Calculated properties

At the r²SCAN level, V_Ga near the Si₃N₄/Al₀.₂₅Ga₀.₇₅N interface on the polar faces of Al₀.₂₅Ga₀.₇₅N (3.9 Å inside Al₀.₂₅Ga₀.₇₅N from its N-polar (0001̄) interface with Si₃N₄ (interface 2), bonded to 4 N) (remark: one site in one model; a metastable level in HSE06; the defect moves or rebonds away from this site; the same calculation in HSE06 missed its lab check) shows a (+3/+2) charge transition level above the VBM of Al₀.₂₅Ga₀.₇₅N of 0.60 eV. At the HISS level, an Al vacancy near the SiO₂/polar-Al₀.₂₅Ga₀.₇₅N interfaces (depth 3.1 Å into Al₀.₂₅Ga₀.₇₅N from interface 1 (metal-face Al₀.₂₅Ga₀.₇₅N(0001)/SiO₂ interface), bonded to 4 N) (remark: one site in one model; a metastable level in HSE06; the defect moves or rebonds away from this site; not converged with the cell's size; the same calculation in HSE06 missed its lab check) shows a (+3/+2) charge transition level above the VBM of Al₀.₂₅Ga₀.₇₅N of 1.56 eV.